Calculated properties

Al at the Σ5 (310)[001] symmetric tilt grain boundary in bcc W (1.26 solute atoms per nm²) was studied in DFT (PBEsol) (remark: the same calculation in r2SCAN missed its lab check), where its ΔE_seg of the lowest-energy segregation site vs. the most stable bulk W site (negative = favourable) equals -0.36 eV.